## trigonal Ca₃Mg₄Y₂ (P3̄m1, no. 164), (0001) surface plane, 10.2 Å thick
DFT (r2SCAN) results
surface energy per unit area: 0.54 J/m2

## CaCuAs (P-62m), (10-10) surface, 5.8 Å film
r2SCAN+D4 results
remark: doubtful: it includes the strain energy of another functional's geometry
surface energy per unit area: 1.20 J/m2

## monoclinic ordered AlP₀.₈Sb₀.₂ (Cm, no. 8), (0 1 0) surface plane, 7.9 Å thick
HSE12s results
remark: doubtful: it includes the strain energy of another functional's geometry
surface energy per unit area: 0.86 J/m2

## orthorhombic CsK₂CdF₅ (Immm, no. 71), (0 1 0) surface plane, 9.6 Å thick
DFT (LDA) results
remark: doubtful: it includes the strain energy of another functional's geometry
surface energy per unit area: 0.54 J/m2

## WMoSi2 (P4mm), (110) surface, 11.2 Å film
DFT (r2SCAN) results
surface energy per unit area: 2.34 J/m2

## rhombohedral Mo₃Co₃Al₂ (R32, no. 155), (101̄0) surface plane, 8.0 Å thick
r2SCAN+rVV10 results
remark: doubtful: it includes the strain energy of another functional's geometry
surface energy per unit area: 2.67 J/m2

## orthorhombic Sc₆Zn₅Sn (Cmmm, no. 65), (0 1 0) surface plane, 14.2 Å thick
hybrid DFT (HSE06) results
remark: doubtful: it includes the strain energy of another functional's geometry
surface energy per unit area: 1.52 J/m2

## MgCdSeTe (R3m), (11-20) surface, 11.0 Å film
hybrid DFT (HSE06) results
surface energy per unit area: 0.29 J/m2